First-principles data

Compound	Case	Theory	Remark	Result
proton-assisted ligand exchange of aqueous [Sb(OH)3] with Cl⁻ ([Sb(OH)3] + Cl⁻ + H⁺ ⇌ [SbCl(OH)2] + H2O)	-	PBE0-D3(BJ)/SMD//B3LYP-D4 with 12 explicit outer waters	not checked against measurements, and ωB97M-V/SMD's mean absolute error on binding constants is 1.8 log units	log K value for the reaction at 25 °C -0.8
reaction [MoO(O2)2(H2O)2] + H2O2 ⇌ [MoO(H2O2)(O2)2(H2O)] + H2O in aqueous solution	ligand, in any protonation state: peroxide	ωB97M-V/SMD//B3LYP-D4 with no outer waters	not checked against measurements, and ωB97M-V/SMD's mean absolute error on binding constants is 8.1 log units	log K value for the reaction at 25 °C -3.1; standard Gibbs energy of reaction (ΔrG°) at 25 °C 17.8 kJ mol⁻¹
reaction [SnF2(OH)2(H2O)2] + HF ⇌ [SnF3(OH)(H2O)2] + H2O in aqueous solution	-	ωB97M-V/SMD//B3LYP-D4 with 12 explicit outer waters	not checked against measurements, and ωB97M-V/SMD's mean absolute error on binding constants is 1.8 log units	log K value for the reaction at 25 °C 3.7; standard Gibbs energy of reaction (ΔrG°) at 25 °C -20.9 kJ mol⁻¹
the aqueous equilibrium [Hf(OH)6]²⁻ + C2H2O4 ⇌ [Hf(C2O4)(OH)4]²⁻ + 2 H2O	ligand, in any protonation state: oxalate	ωB97M-V/SMD//B3LYP-D4 with 12 explicit outer waters	not checked against measurements, and ωB97M-V/SMD's mean absolute error on binding constants is 1.8 log units; a structure keeps a stray imaginary mode	log K value for the reaction at 25 °C 15.8; standard Gibbs energy of reaction (ΔrG°) at 25 °C -90.3 kJ mol⁻¹
ligand substitution in aqueous medium ([Ti(OH)4(H2O)2] + C2H2O4 ⇄ [Ti(C2O4)(OH)2(H2O)2] + 2 H2O)	ligand, in any protonation state: oxalate	ωB97M-V/SMD//B3LYP-D4 with no outer waters	not checked against measurements, and ωB97M-V/SMD's mean absolute error on binding constants is 8.1 log units	log K value for the reaction at 25 °C 13.8; standard Gibbs energy of reaction (ΔrG°) at 25 °C -78.8 kJ mol⁻¹
[RuO(O2)(OH)2(H2O)](aq) + H2O2 ⇌ [RuO(HO2)(O2)(OH)(H2O)2](aq)	ligand, in any protonation state: peroxide	r²SCAN-D4/SMD//B3LYP-D4 with 12 explicit outer waters	not checked against measurements, and ωB97M-V/SMD's mean absolute error on binding constants is 1.8 log units; a ligand is largely a radical, so the oxidation state is only formal	log K value for the reaction at 25 °C 3.4
[MoOF4(HF)](aq) + HF ⇌ [MoF6(H2O)](aq)	-	DLPNO-CCSD(T)/CBS//B3LYP-D4 plus ωB97M-V/SMD solvation with no outer waters	not checked against measurements, and ωB97M-V/SMD's mean absolute error on binding constants is 8.1 log units	log K value for the reaction at 25 °C -24.8
ligand substitution in aqueous medium ([WO2(OH)2(H2O)2] + C2H5NO2 ⇄ [WO2(C2H4NO2)(OH)(H2O)] + 2 H2O)	ligand, in any protonation state: glycinate	ωB97M-V/SMD//B3LYP-D4 with 12 explicit outer waters	not checked against measurements, and ωB97M-V/SMD's mean absolute error on binding constants is 1.8 log units	log K value for the reaction at 25 °C 1.8; standard Gibbs energy of reaction (ΔrG°) at 25 °C -10.2 kJ mol⁻¹
proton-assisted ligand exchange of aqueous [NbOCl(OH)2(H2O)2] with Cl⁻ ([NbOCl(OH)2(H2O)2] + Cl⁻ + H⁺ ⇌ [NbOCl2(OH)(H2O)2] + H2O)	-	PBE0-D3(BJ)/SMD//B3LYP-D4 with 12 explicit outer waters	not checked against measurements, and ωB97M-V/SMD's mean absolute error on binding constants is 1.8 log units	log K value for the reaction at 25 °C -1.9
reaction [HfF2(OH)2(H2O)2] + HF ⇌ [HfF3(OH)(H2O)2] + H2O in aqueous solution	-	PBE0-D3(BJ)/SMD//B3LYP-D4 with 12 explicit outer waters	not checked against measurements, and ωB97M-V/SMD's mean absolute error on binding constants is 1.8 log units	log K value for the reaction at 25 °C 9.3
reaction [Sb(OH)3] + C2H2O4 ⇌ [Sb(C2O4)(OH)(H2O)] + H2O in aqueous solution	ligand, in any protonation state: oxalate	ωB97M-V/SMD//B3LYP-D4 with 12 explicit outer waters	not checked against measurements, and ωB97M-V/SMD's mean absolute error on binding constants is 1.8 log units	log K value for the reaction at 25 °C 6.9; standard Gibbs energy of reaction (ΔrG°) at 25 °C -39.4 kJ mol⁻¹
aqueous equilibrium [Sb(OH)4]⁻ + C2H2O4 ⇌ [Sb(C2O4)(OH)2]⁻ + 2 H2O	ligand, in any protonation state: oxalate	ωB97M-V/SMD//B3LYP-D4 with no outer waters	not checked against measurements, and ωB97M-V/SMD's mean absolute error on binding constants is 8.1 log units	log K value for the reaction at 25 °C 19.6; standard Gibbs energy of reaction (ΔrG°) at 25 °C -111.8 kJ mol⁻¹